DFT results

* Ta5Mo4(101) in I4/mmm, 12.1 Å thick layer: DFT-PBEsol γ_surf 3.33 J m-2
* ScZrZn2 in P4/mmm: r2SCAN+SOC electronic density of states near the Fermi level (within about 0.4 eV) 0.738 states/eV per atom
* InGa6N7 in R3, neutral N interstitial, 28-atom cell, from the pure elements: DFT-r2SCAN E_f 4.34 eV
* V7Rh in Im-3m, Au substituting for Rh, 1 out of 4: MACE-MPA-0 (machine-learned potential) substitutional energy 1.37 eV
* cesium calcium bromide(100) in Cmcm, 4.3 Å thick layer: DFT-PBEsol electron affinity (EA) 2.56 eV
* MgV2Pd9 in P4/mmm, neutral Pd on the vanadium site, 48-site supercell, all Δμ = 0 relative to the elemental phases: DFT-PBEsol E_f 0.80 eV
* Na2SnBr4 in Cmmm, Pb substituting for Sn, 1 out of 4: DFT-HSE06 length of lattice vector a 8.523 Å, cell length b 12.26 Å, cell parameter along the c axis 4.323 Å, average distance from the dopant site to its 6 nearest neighbors 3.028 Å, relative variation of the volume per atom 0.449 %
* TiSnPt2Se8 in C2/m, neutral Se vacancy (site 4 of 4), 24-site supercell, all Δμ = 0 relative to the elemental phases: DFT-HSE06 (remark: doubtful: it includes the strain energy of another functional's geometry) E_f 1.17 eV
* D019 Ti3Sn, As substituting for Sn, 1 out of 6: DFT-PBEsol electronic density of states near the Fermi level (within about 0.4 eV) 1.183 states/eV per atom
* ZrFeSb(10-10) in P6_3mc, 11.2 Å thick layer: HISS magnetic moment per atom 0.71 μB per atom
* K2HgTe2(010) in C2/m, 3.5 Å thick layer: r2SCAN+D3(BJ)-ATM electron affinity (EA) 2.48 eV
* Sc4InBiN2(11-20) in P-6m2, 6.6 Å thick layer: DFT (LDA) vacuum work function 3.58 eV